Computed values

Q: What does RPBE ΔSCF on r2SCAN+rVV10 geometries give for a surface Ni atom (bonded to 5 Si, and to Mg of the adsorbate; 0.1 Å below the adsorbate-free surface's top heavy atom) beside intact adsorbed MgCp2 on bare NiSi(010), in the setting Pnma, whose b is the shortest axis (coverage 0.89 per nm²) (remark: its lab check passed, but had no case like this; the thin slab distorts; the surface is metastable, as it has a lower form; partly dissociated, with a bond stretched by over 18%; its calibration, in a metal, may not carry over; at best metastable, as a reacted form is lower)?
A: The Ni 2p3/2 binding energy (referenced to the Fermi level, calibrated to one measured line) is 853.13 eV.